Computed values

[rev-vdW-DF2] subsurface interstitial S under the Ru(10-10) surface, 1.4 S atoms/nm², most stable site 2.15 to 4.3 Å deep (remark: metastable, as a structure with a displaced host atom lies lower): largest displacement of a host atom = 0.59 Å, strain energy of the host lattice = 3.30 eV